Simulation summary

## baddeleyite (ZrO₂), v_O-La_Zr, charge +2, spin 1/2, on the O site with 3 Zr at a mean 2.09 Å, about C1 symmetry, nucleus: Zr with 7 O at 2.07 to 2.22 Å, 4.37 Å from the atom with the most spin
DD-PBE0 on HSE06 geometries results
remark: the isotropic part lacks core polarization
axial ⁹¹Zr hyperfine coupling b (A∥ = a + 2b): -1.10 MHz

## α-cristobalite SiO2(101) with 4.9 single silanols per nm², C atom (in a molecule with no bond to the surface; bonded to O and Ru; one of 2 alike) of intact adsorbed RuCpEt(CO)2, coverage 0.61 per nm²
r2SCAN+rVV10 results
bond length C-O: 1.15 Å
bond length C-Ru: 1.85 Å
height above the adsorbate-free surface's top heavy atom: 2.7 Å

## interstitial N near the interface of amorphous HfO2 on amorphous InGaZn4O7, 0.6 Å into the amorphous HfO2 from interface 2, bonded to 3 O at charge +5, bonded to 1 Hf + 1 In + 1 O + 1 Zn at charge -1
DFT-HSE06 results
remark: one site in one model; a metastable level; includes a wider rearrangement of the stack; the defect moves or rebonds away from this site; not converged with the cell's size; this method missed its lab check
transition level above valence band of amorphous InGaZn4O7 (0/-1): 2.44 eV
transition level below conduction band of amorphous InGaZn4O7 (0/-1): 0.03 eV
transition level above valence band of amorphous HfO2 (0/-1): 2.44 eV
transition level below conduction band of amorphous HfO2 (0/-1): 3.11 eV

## H2 adsorbed on Mo(110) precovered with 1.7 acac per nm², 1.75 nm² cell, acac: acetylacetonate
rev-vdW-DF2 results
remark: this method missed its lab check on clean surfaces; it may split as it lands; the search may have missed a lower arrangement of the layer; the clean surface's cell may differ in width
change in adsorption energy from the clean surface (positive if weaker): -0.02 eV